Simulation summary

formula; symmetry; system; functional; computed E_gap [eV]; measured
BaTiO3; Amm2; +1.2% biaxial strain in the (100) plane; PBE; 2.52; BaTiO3 (P4mm): band gap 3.3 eV (n-type)
SnGe₂SiO₈; P3, No. 143; pressure: 15 GPa; HSE06@PBE; 5.04; -
WO3; Pm-3m; +0.8% biaxial strain in the (001) plane; HSE06@PBE; 2.12; unstrained WO3 (γ, monoclinic I): band gap 2.6 eV (298 K)
ZnGeNAs; P3m1, No. 156; -; PBEsol; 0.00; -